An atomically thin sheet of TiPS$_3$ (space group R$\bar{3}$) (2 layers) was studied in PBE+D3(BJ), where its mean NN distance equals 2.148 angstrom, its out-of-plane distance between the outermost atoms equals 9.301 angstrom and its mean spacing of neighbouring layers equals 6.128 angstrom.

Within r²SCAN, an atomically thin sheet of CrTiBr$_3$Cl$_3$ is found to have a max. atomic spin moment m$_s$ of 2.898 μB.

Within PBE, the (11$\bar{2}$0) surface of PtPdTe$_2$ (space group P$\bar{3}$m1) (6.3 Å film) is found to have a density of states N(E) averaged over approximately E$_F$ ± 0.2 eV of 0.429 states/eV per atom.

Within PET-OMat-S (machine-learned potential), the (11$\bar{2}$0) surface of In$_2$PAs (space group P3m1) (4.2 Å film) is found to have a γ$_{surf}$ of 0.39 J/m2.

Within r²SCAN, neutral Li in an interstitial position in GeSi$_7$ (space group R3m) (32-atom cell, Si-rich) (remark: doubtful: it includes the strain energy of another functional's geometry) is found to have a formation energy of 0.40 eV.

NbVC$_2$ (space group R$\bar{3}$m) was studied in BLYP, where its density of states N(E) averaged over approximately E$_F$ ± 0.2 eV equals 0.450 states/eV per atom and its average Fermi velocity equals 4.693 10⁵ m/s.

The (110) surface of B3 AlP (11.7 Å film) was studied in PBEsol, where its electron affinity χ equals 4.53 eV.

The (0001) surface of quartz (SiO$_2$) (space group P3$_1$21) (7.3 Å film) was studied in PBEsol, where its mean NN distance equals 1.588 angstrom, its height difference between the highest and lowest nuclei in the film equals 6.442 angstrom and its shortest interatomic distance d$_{min}$ equals 1.524 angstrom.

Within PBEsol+SOC, a (010)-oriented slab of W$_2$RuZr$_3$Si$_3$ (about 12 Å thick ({10-10} on the underlying hexagonal axes)) is found to have a work function φ of 3.95 eV.

The (010) surface of CoLiF$_4$ (space group P2$_1$/c) (4.8 Å film) was studied in WC (remark: not the ground state), where its net magnetic moment μ equals 0.67 μ_B/atom.

F substituting for O in MgO (space group Fm-3m) (1 in 16) was studied in PBEsol+D3(BJ) (remark: doubtful), where its total magnetization of the cell equals 0.000 μB and its max. atomic spin moment m$_s$ equals 0.000 μB.

Within rev-vdW-DF2, Te-site Sb in ZrWS$_2$Te$_2$ (space group P$\bar{6}$m2) (1 in 8) (remark: doubtful) is found to have a density of states N(E) averaged over approximately E$_F$ ± 0.4 eV of 0.520 states/eV per atom.

TiO2 (space group P42/nmc) was studied in HSE06, where its theoretical electronic band gap equals 4.08 eV. As measured, TiO2 (tetragonal) has a band gap of 3.05 eV.

Within PBEsol, the (10$\bar{1}$0) surface of 2H-Ge (13.9 Å film, hydrogen-capped) is found to have a surface energy referenced to the bulk and molecular H$_2$ of 0.336 J/m2.

K-site Cs in In$_4$K (space group I4/mmm) (1 in 5) was studied in PBE, where its substitution energy equals 0.09 eV.

The (100) surface of SnSb (space group I$\bar{4}$m2) (6.1 Å film) was studied in PBE, where its density of states N(E) averaged over approximately E$_F$ ± 0.2 eV equals 0.508 states/eV per atom.

The (001) surface of FeB-type HfSi (7.9 Å film) was studied in PBE+SOC, where its work function φ equals 4.04 eV.

The (100) surface of AuNaO$_2$ (space group C2/m) (6.0 Å film) was studied in PBE0@PBE, where its theoretical minimum direct band gap equals 4.008 eV.

4H-ZnSe was studied in PBEsol, where its formation energy per atom equals -0.66 eV/atom. Experimentally, ZnSe (F-43m) has a formation enthalpy of -159.1 kJ/mol (298 K).

Within PBE, a (010)-oriented slab of Sn$_8$AuPt (about 12 Å thick (on the ordered crystal's own axes)) is found to have a lattice parameter a of 6.565 angstrom, a unit-cell parameter b of 6.636 angstrom, a mean NN distance of 2.816 angstrom and an out-of-plane distance between the outermost atoms of 8.701 angstrom.

Within LDA, Si$_3$Ge$_5$ (space group P$\bar{4}$3m) is found to have a v$_t$ (polycrystal) of 3.696 km s⁻¹ and a Debye temperature from elastic constants of 441.3 K.

Within PBE, the (110) surface of Ta$_3$Hf$_2$C$_5$ (space group I4/mmm) (6.8 Å film) is found to have a γ$_{surf}$ of 1.54 J/m2.

Within PBE, a (100) film of TaGa2Al (about 8 Å thick, with Sn for the outermost Al) is found to have a work function φ of 4.11 eV.

A (10$\bar{1}$0)-oriented slab of Ta$_2$C (about 8 Å thick, with V for the outermost Ta) was studied in r²SCAN, where its density of states N(E) averaged over approximately E$_F$ ± 0.2 eV equals 0.496 states/eV per atom and its spin polarisation of the electronic states near the Fermi level equals 28.23 %.

Within SevenNet-0 (machine-learned potential), Ge1 Mg1 O6 Ti2 (space group No. 146) is found to have a formation energy per atom of -2.56 eV/atom.

A sheet of SnPt2S3Se3 (space group Cm) (2 layers) was studied in PBE+D3(BJ), where its mean NN distance equals 2.450 angstrom, its out-of-plane distance between the outermost atoms equals 8.315 angstrom and its mean spacing of neighbouring layers equals 5.384 angstrom.

The (001) surface of VTa$_2$C$_3$ (space group Immm) (9.2 Å film) was studied in PBEsol, where its work function φ equals 4.01 eV.

A neutral Te vacancy defect (site 4 of 5) in Zn$_4$MgTe$_5$ (space group Cm) (30-atom cell) was studied in HSE06@PBE, where its theoretical largest energy gap near the Fermi level equals 2.141 eV and its theoretical energy separation between the highest filled and lowest empty states equals 2.141 eV.

Within LDA, Al$_{14}$GaMg (space group R$\bar{3}$m) (remark: doubtful) is found to have a formation energy per atom of -0.01 eV/atom.

Within PBEsol, Ni-site Pd in AlNiCo$_2$ (space group I4/mmm) (1 in 8) is found to have a density of states N(E) averaged over approximately E$_F$ ± 0.4 eV of 1.181 states/eV per atom, a spin polarisation of the electronic states near the Fermi level of -54.42 % and a max. atomic spin moment m$_s$ of 1.148 μB.

A neutral Mo vacancy (site 4 of 4) in Mo4SSe7 (space group P3m1) (36-atom cell, from the pure elements) was studied in PBE+D3(BJ), where its formation energy equals 5.35 eV.

A neutral O vacancy defect in Hf$_2$ThO$_6$ (space group P$\bar{3}$1m) (27-atom cell, from the pure elements) was studied in r²SCAN (remark: doubtful), where its formation energy equals 7.16 eV.